Computed values

compound & symmetry & method & result \\
\hline
La2(CN2)NCl & Cmmm & Boltzmann equation in r2SCAN & proportion of κ$_L$ due to wave-like phonon tunnelling at 300 K (Boltzmann equation, r2SCAN) 5.23 %; κ$_{ph}$ anisotropy ratio (max/min, 300 K, r2SCAN-BTE) 2.46; lowest principal lattice thermal conductivity at 300 K from the phonon Boltzmann equation with r2SCAN force constants 2.43 W/(m·K); ⟨Γ/ω⟩ (phonon BTE, r2SCAN, 300 K) 2.13 %; mean phonon thermal conductivity at 300 K calculated with the r2SCAN functional 3.68 W/(m·K) \\
cubic InSc$_2$S$_4$ & Fd$\bar{3}$m & r²SCAN & electrical resistivity of a square nanowire 8 nm wide at 300 K (r2SCAN, with any SOC correction) 180.6 μΩ cm; electron Drude lifetime τ$_D$ at T = 300 K from r2SCAN, with spin–orbit correction if any 5.5 fs; phonon-limited electrical resistivity at 77 K from the Ziman formula 21.48 μΩ cm; unscreened free-carrier plasma energy (r2SCAN meta-GGA, any SOC correction included) 2.54 eV; relative increase in electron-phonon resistivity with temperature at 300 K in r²SCAN (spin-orbit correction included, if any) 0.367 % per K; resistivity anisotropy ρ$_{max}$/ρ$_{min}$ (r2SCAN, with any spin-orbit correction) 1.00 \\